Calculated properties

Crystal & Space group & Method & Mean distance from Sr to its 7 nearest neighbours [Å] \\
\hline
SrBaTe$_{2}$O$_{6}$ & Pm & GGA-PBEsol & 2.678 \\